RPBE predicts that Ti substituting for Cu at the Σ5 (310)[001] symmetric tilt grain boundary in θ-CuAl2 (solute concentration per unit boundary area: 1.1 nm⁻²) (remark: not checked against measurements; may include another fault beside the boundary; a lower, rearranged form isn't counted) has a segregation energy from the same sort of site in bulk CuAl2 (negative if bound) (most stable site) of -0.34 eV.